Task: estimate the r2SCAN ΔSCF on r2SCAN+rVV10 geometries result for an F atom (bonded to Hf of the surface) of reacted ClF3 (split into ClF2 (on Hf and O) and F (on Hf)) on hydroxylated monoclinic HfO2 (001) facet with 7.6 μ-OH groups per nm² (θ = 0.95 nm⁻²) (remark: not checked against measurements; other products may be lower).
Answer: F 1s core-electron binding-energy shift relative to molecular ClF3 in the gas phase, F bound to Cl, mean over 3 atoms -4.51 eV, ΔEIS(F 1s) relative to F bonded to Cl in gaseous ClF3, averaged over 3 such F atoms -3.42 eV and final-state effect on the F 1s BE shift, referenced to F bonded to Cl in the gas-phase ClF3 molecule (average of 3 such atoms) -1.09 eV